First-principles data

With HSE06 on r²SCAN geometries, we obtain for an O atom (bonded to 2 Ga and 1 Zn; 3.32 Å from the defect) at interstitial H (charge -1; as H on metal; nearest metals Ga at 1.6 Å, Ga at 2.7 Å, Ga at 2.9 Å, Zn at 3.2 Å and Zn at 3.4 Å) in amorphous In-Ga-Zn oxide (In:Ga:Zn = 1:2:1) (remark: such values missed their lab check; a learned potential made the glass; usually not the lowest form at this charge) a quadrupole coupling C_Q of ¹⁷O of 5.50 MHz. Calculations on an O atom (bonded to 1 In, 1 Ga and 2 Zn; 2.53 Å from the defect) at interstitial H (charge -1; as H on metal; nearest metals In at 1.8 Å, Zn at 1.9 Å, Ga at 2.3 Å, In at 2.6 Å and In at 3.5 Å) in a-In–Ga–Zn–O with cation ratio In:Ga:Zn = 2:3:1 with LAK on r²SCAN geometries (remark: such values missed their lab check; a learned potential made the glass; usually not the lowest form at this charge; includes a lasting rearrangement of the glass) yield a quadrupole coupling C_Q of ¹⁷O of -2.78 MHz. Calculations on an O atom (bonded to 3 In and 1 Ga; 3.17 Å from the defect) at an O vacancy holding two H (charge 0; as two H on metals; the missing O was bonded to 2 In and 2 Ga; nearest metals In at 1.9 Å, Ga at 2.1 Å, In at 2.1 Å, Ga at 2.9 Å and Ga at 3.4 Å) in amorphous In-Ga oxide (In:Ga = 2:1) with HSE06 on r²SCAN geometries (remark: such values missed their lab check; a learned potential made the glass; includes a lasting rearrangement of the glass) yield a quadrupole coupling C_Q of ¹⁷O of 3.11 MHz. With HSE06 on r²SCAN geometries, we obtain for an O atom (bonded to 2 Ga and 1 Zn; 3.83 Å from the defect) at interstitial H (charge +1; as a hydroxyl; nearest metals Ga at 2.4 Å, Zn at 2.5 Å, Zn at 2.5 Å, Zn at 2.7 Å and Zn at 2.7 Å) in Ga-Zn-O in the amorphous phase (Ga:Zn at. ratio 1:2) (remark: such values missed their lab check; a learned potential made the glass; includes a lasting rearrangement of the glass) a quadrupole coupling C_Q of ¹⁷O of 5.02 MHz. Calculations on an O atom (bonded to 1 In and 3 Ga; 2.86 Å from the defect) at an O vacancy holding two H (charge 0; as two H on metals; the missing O was bonded to 2 In and 1 Ga; nearest metals Ga at 1.9 Å, Ga at 2.7 Å, In at 2.9 Å, Ga at 3.2 Å and In at 3.3 Å) in In-Ga-O in the amorphous phase (In:Ga at. ratio 1:2) with LAK on r²SCAN geometries (remark: such values missed their lab check; a learned potential made the glass) yield a quadrupole coupling C_Q of ¹⁷O of -1.86 MHz. Calculations on an O atom (bonded to 4 In at 2.14 to 2.39 Å) in amorphous In-Zn oxide (In:Zn = 5:1) (defect-free, quenched sample 6) with r2SCAN meta-GGA (remark: such values missed their lab check; a learned potential made the glass) yield a quadrupole coupling C_Q of ¹⁷O of 2.13 MHz and a field-gradient asymmetry η of 0.25. With HSE06 on r²SCAN geometries, we obtain for an O atom (bonded to 2 In and 1 Ga; to 2 In, 1 Ga and 1 Zn without the defect; 2.64 Å from the defect) at an O vacancy holding one H (charge +1; as H on metal; the missing O was bonded to 1 In and 2 Ga; nearest metals Ga at 1.8 Å, Ga at 1.9 Å, In at 2.4 Å, Ga at 3.2 Å and Ga at 3.5 Å) in a-In–Ga–Zn–O with cation ratio In:Ga:Zn = 1:4:1 (remark: such values missed their lab check; a learned potential made the glass) a quadrupole coupling C_Q of ¹⁷O of 5.01 MHz. With HSE06 on r²SCAN geometries, we obtain for an O atom (bonded to 1 Ga and 2 Zn; 3.00 Å from the defect) at an O vacancy with one H 2.3 Å away (charge -1; as H on metal; the missing O was bonded to 1 Ga and 3 Zn; the metals nearest to the vacant site are Zn at 1.3 Å, Ga at 1.5 Å, Zn at 2.0 Å, Zn at 2.4 Å and Zn at 3.5 Å) in Ga-Zn-O in the amorphous phase (Ga:Zn at. ratio 1:5) (remark: such values missed their lab check; a learned potential made the glass; metals trap two of the electrons, and in HSE06 such forms are almost never as stable as charge +1) a quadrupole coupling C_Q of ¹⁷O of 3.96 MHz.